Computed values

XeF$_2$/Co(0001), clean surface, coverage 1.19 per nm², reacted: split into Xe (unbound) and 2 × F (on Co), 2 Xe-F bonds opened by rev-vdW-DF2 -> shortest adsorbate–surface F–Co distance 2.02 Å